DFT results

Q: What does r²SCAN+rVV10 give for a parallel bilayer of HfSe2 on GaSe with its upper layer shifted 1/6 of the cell's long diagonal from AbbA AbC stacking (sites lettered from the bottom, anions in capitals, strained to a common lattice, AbbA BcA is at 1/3) (remark: not checked against measurements)?
A: The energy relative to AbbA BcA stacking is 45.99 meV per unit cell, the interlayer spacing between the facing atomic planes is 3.563 Å and the electrostatic potential step (vacuum above minus below) is -87.1 mV.

Task: estimate the r²SCAN+rVV10 result for a parallel bilayer of PtS2 on GaS in AbbA AbC stacking (atomic planes listed from the bottom, A/B/C for anions, layers strained to share one in-plane unit cell) (remark: not checked against measurements).
Answer: energy relative to AbbA BcA stacking 76.42 meV per unit cell, interlayer spacing between the facing atomic planes 3.778 Å and electrostatic potential step (vacuum above minus below) -47.7 mV

Q: What does rev-vdW-DF2 give for a parallel bilayer of CdI2-type CaCl2 on InSe midway between AbbA BcA and AbbA CaB stacking (sites lettered from the bottom, anions in capitals, strained to a common lattice) (remark: not checked against measurements; sensitive to the choice of valence shells)?
A: The energy relative to AbbA BcA stacking is 12.95 meV per unit cell and the interlayer spacing between the facing atomic planes is 3.192 Å.

Task: estimate the rev-vdW-DF2 result for a parallel bilayer of HfS2 on GaS midway between AbbA BcA and AbbA CaB stacking (atomic planes listed from the bottom, A/B/C for anions, layers strained to share one in-plane unit cell) (remark: not checked against measurements; sensitive to the choice of valence shells).
Answer: energy relative to AbbA BcA stacking 18.13 meV per unit cell and interlayer spacing between the facing atomic planes 3.161 Å

Q: What does r²SCAN+rVV10 give for a parallel bilayer of PtSe2 on GaSe with its upper layer shifted 5/12 of the cell's long diagonal from AbbA AbC stacking (sites lettered from the bottom, anions in capitals, strained to a common lattice, AbbA BcA is at 1/3) (remark: not checked against measurements)?
A: The energy relative to AbbA BcA stacking is 9.41 meV per unit cell, the interlayer spacing between the facing atomic planes is 3.245 Å and the electrostatic potential step (vacuum above minus below) is -182.5 mV.